r2SCAN ΔSCF on r2SCAN+rVV10 geometries run on α-cristobalite SiO2(101) surface with 4.9 single silanol groups per nm², surface O atom (bonded to Si, and to Si of the adsorbate; level with the adsorbate-free surface's top heavy atom) beside the adsorbed product of the step O-H* + SiMe3(NC4H8) → O-SiMe2(NC4H8)* + CH4, coverage 0.61 per nm² (remark: its lab check passed, but had no case like this; the product may have lower forms) finished: O 1s BE (vs. E_vac of the adsorbate-free surface, one-point calibration to experiment) = 537.65 eV, O 1s chemical shift referenced to the substrate's own O 1s line = -0.32 eV, ΔBE_initial(O 1s) vs. substrate peak = -0.24 eV, final-state component of the O 1s CLS (referenced to the substrate line) = -0.08 eV
r2SCAN ΔSCF on r2SCAN+rVV10 geometries run on hydroxylated monoclinic HfO2(-111) surface (2.3 terminal OH/nm², 2.3 bridging OH/nm²), O atom (in C3H9HfNO; bonded to H and Hf, and to Hf of the surface) of the adsorbed product of the step (O)2Hf(NEtMe)2* + H2O → (O)2Hf(NEtMe)(OH)* + HNEtMe (earlier: Hf(NEtMe)4 binds at O-H and loses NEtMe as HNEtMe, then the grafted group loses NEtMe as HNEtMe to another O-H), coverage 0.76 per nm² (remark: its lab check passed, but had no case like this; the product may have lower forms) finished: O 1s BE (vs. E_vac of the adsorbate-free surface, one-point calibration to experiment) = 536.63 eV, O 1s chemical shift referenced to the substrate's own O 1s line = 1.43 eV, ΔBE_initial(O 1s) vs. substrate peak = 0.32 eV, final-state component of the O 1s CLS (referenced to the substrate line) = 1.11 eV